Calculated properties

formula; symmetry; system; method; calculated electronic band gap [eV]; observed
KLaTi2O6; Amm2; -; DFT-HSE06; 3.37; -
ordered Mg0.5Zn0.5O; P3m1, trigonal; -; PBE0@PBE; 4.88; Mg0.5Zn0.5O (alloy): band gap 4.5 eV (film, metastable solid solution)
Bi6S2Se3Te4; Cm; -; DFT-HSE06; 0.55; -
Nb1 Ru2 Si2 Zr1; Pm, monoclinic; +1% uniaxial strain along [100]; DFT-PBE; 0.00; -
S1 Se1 W1; -; two-dimensional (2D) nanosheet, +1.2% biaxial strain in its plane; DFT-PBE; 1.43; -
Mn2ZrTiO6; R3; -; LDA+U; 2.42; -
Be3 Mg1 O4; I-42m, tetragonal; -; DFT-PBE; 5.70; -
Hf1 N2 W1; C2/m, monoclinic; -; LDA (VWN); 0.00; -
In1 La2 Ni1 Sb4; P-4m2, tetragonal; -; DFT-r2SCAN; 0.00; -
Mn1 Pd1; Pm-3m, cubic; on the lattice of NiMn; revPBE; 0.00; unstrained Mn1 Pd1 (P4/mmm): band gap 0 eV (metallic, no gap)
rutile SnO2; P42/mnm, tetragonal; +2.4% biaxial strain in the (110) plane; DFT-PBE; 0.22; unstrained SnO2 (tetragonal, P42/mnm): band gap 3.6 eV
C3 Pt2 Si3 Sn2; P3m1, trigonal; +1.2% biaxial strain in the (11-20) plane; optB88-vdW; 0.00; -